First-principles data

IrCo₁₁ in P-6m2 by AM05 → E_f 0.05 eV/atom
MoPt₂SeS₄Te in P1 by r2SCAN meta-GGA (remark: doubtful: it includes the strain energy of another functional's geometry) → E_f -0.39 eV/atom
ScInCr₂O₈ in P-3m1 by SCAN (remark: doubtful: it includes the strain energy of another functional's geometry) → E_f -2.15 eV/atom
MnAlSi in I4mm by r2SCAN meta-GGA → E_f -0.31 eV/atom
BaSrRu₂Te₂O₁₂ in C2 by DFT (PBEsol) → E_f -1.59 eV/atom
Cu2ZnIn2Se4S in Cm by SG4 (remark: doubtful: it includes the strain energy of another functional's geometry) → E_f -0.43 eV/atom
K₂AgAuSeS in Cm by DFT-LDA → E_f -0.72 eV/atom
Mo₃SiGe₅ in C2 by vdW-DF3-opt1 → E_f -0.16 eV/atom